{"formula": "BeSnP2", "sg": "I-42d", "xc": "G0W0 from r2SCAN (with r2SCAN's spin-orbit coupling added)", "smallest direct bandgap in single-shot GW (G₀W₀) with spin–orbit effects [eV]": 1.88, "computed direct QP gap minus fundamental QP gap (G_0W_0, SOC included) [eV]": 0.09}
{"formula": "In6WO12", "sg": "No. 148", "xc": "G0W0 from r2SCAN (with r2SCAN's spin-orbit coupling added)", "smallest direct bandgap in single-shot GW (G₀W₀) with spin–orbit effects [eV]": 3.92, "computed direct QP gap minus fundamental QP gap (G_0W_0, SOC included) [eV]": 0.16}